First-principles data

With GFN1-xTB (tight binding), we obtain for a neutral S vacancy (V(S)) (site 3 of 4) in NbW3S8 [P-6m2] (36 atoms/cell) (remark: doubtful: the average over energy may be far from the value at the Fermi level itself, and can even change the other way) an electronic density of states near the Fermi level (within about 0.4 eV) of 0.273 states/eV per atom.